Calculated properties

Within scattering in proportion to the density of states in r²SCAN with spin-orbit coupling, Ru2TiGe (space group Fm-3m) (temperature: 900) is found to have a Seebeck coefficient without doping at 900 K, with scattering in proportion to the density of states of 117 μV/K.